Formula  Space group  Case  Method  Remark  Result
Cu$_2$SiSe$_3$  Cc  bands: hse06, direction: fastest, kelvin: 300, field: 20, length: 50, height: 0.75  ensemble Monte Carlo (on r2SCAN's valleys corrected by HSE06, with an input set by hand)  with an input chosen by hand, with imaginary phonons left out  electron v$_{avg}$ from x = 0 to 50 nm under an applied field of 20 kV/cm 1.65 10⁷ cm/s; electron drift mobility in the field direction from Monte Carlo simulation 2700 cm² V⁻¹ s⁻¹
AgMg$_2$AlTe$_4$  I$\bar{4}$2m  bands: r2scan, direction: fastest, kelvin: 300, field: 20, length: 50  Monte Carlo on r2SCAN's valleys  -  electron v$_{avg}$ from x = 0 to 50 nm under an applied field of 20 kV/cm 0.85 10⁷ cm/s; electron drift mobility in the field direction from Monte Carlo simulation 680 cm² V⁻¹ s⁻¹
CdTe  -  -  ensemble Monte Carlo (on r2SCAN's valleys corrected by HSE06)  -  electron v$_{avg}$ from x = 0 to 50 nm under an applied field of 20 kV/cm 1.48 10⁷ cm/s; drift velocity of electrons in an electric field of 20 kV/cm 1.138 10⁷ cm/s
Cu2ZnSiSe3S  P1  bands: hse06, direction: fastest, kelvin: 300, field: 20, length: 50  ensemble Monte Carlo (on r2SCAN's valleys corrected by HSE06)  -  electron v$_{avg}$ from x = 0 to 50 nm under an applied field of 20 kV/cm 1.09 10⁷ cm/s; electron drift mobility in the field direction from Monte Carlo simulation 1100 cm² V⁻¹ s⁻¹
NaGaTe₂  I4/mcm  -  ensemble Monte Carlo (on r2SCAN's valleys corrected by HSE06)  with the atoms held under strain  electron v$_{avg}$ from x = 0 to 50 nm under an applied field of 20 kV/cm 0.51 10⁷ cm/s; drift velocity of electrons in an electric field of 20 kV/cm 0.622 10⁷ cm/s